First-principles data

## K5AuBr4 [C2/m]
r2SCAN+rVV10 shifted to the HSE06 gap results
static refractive index n(0): 1.74
electronic dielectric constant: 3.03
refractive index n (λ = 589 nm): 1.80
birefringence Δn at long wavelengths: 0.014
birefringence (λ = 589 nm): 0.025
Abbe number: 17

## Rb4AmF10 [C2/m]
r2SCAN results
energy above the convex hull: 20 meV/atom
cohesive energy per atom: 3.82 eV/atom
density: 4.36 g/cm3
SOC-corrected formation energy: -2.923 eV/atom

## Nb7Se12 [C2/m]
r2SCAN+rVV10 results
electron occupation of the 4d subshell per niobium atom: 4.2
niobium 4d band centre (filled states only, Fermi level at zero): -2.63 eV
electron occupation of the 4p subshell per selenium atom: 4.3
selenium 4p band centre (filled states only, Fermi level at zero): -3.32 eV

## ordered LiBa0.5Sr0.5H3 [Fm-3m]
HSE06 results
calculated minimum vertical gap between the valence and conduction bands: 3.06 eV
bandgap calculated with spin–orbit coupling (SOC): 3.06 eV

## Nb4Ge2C [Pbam]
r2SCAN results
reflectance at 450 nm: 52 %
reflectance at 550 nm: 51 %
reflectance at 633 nm: 51 %
reflectance at 650 nm: 51 %

## Hf4SnC3 [P63/mmc]
r2SCAN results
absorptive part ε2 of the interband dielectric function averaged from 800 to 2500 nm: 24

## Cs6BrF5 [C2/m]
r2SCAN+rVV10 results
ΔEf: -2.72 eV/atom

## MnNi3Ga2 [P4/mmm]
r2SCAN results
reflectance at 450 nm: 40 %
reflectance at 550 nm: 46 %
reflectance at 633 nm: 50 %
reflectance at 650 nm: 52 %

## Ga5P3Te3 [Pmm2]
r2SCAN+rVV10 results
Bader volume averaged over Ga sites: 16.1 Å³
Bader volume averaged over P sites: 26.6 Å³
Bader volume averaged over Te sites: 36.4 Å³

## CsAgH2I4 [I222]
r2SCAN+rVV10 results
electron effective mass: 0.38 m_0

## CaNiAl [Pnma]
r2SCAN results
calculated bandgap energy: 0.00 eV

## Ca2BeN2 [I4/mmm]
r2SCAN results
electron effective mass in the ab plane: 0.43 m_0
c-axis electron effective mass: 0.28 m_0